Calculated properties

Dy-Mg-Sn compound DyMgSn (I4/mmm, no. 139); r2SCAN; resistivity temperature coefficient α at room temperature: 0.35 % per K; ρ(77 K): 4.5 μΩ-cm; 8 nm wire resistivity at room temperature along the best of three axes: 43 μΩ-cm; current-weighted MFP at room temperature: 11 nm; Drude scattering time τ at room temperature: 19 fs; electronic part of the thermal conductivity at room temperature derived from the electrical resistivity via the W–F law: 29 W/m·K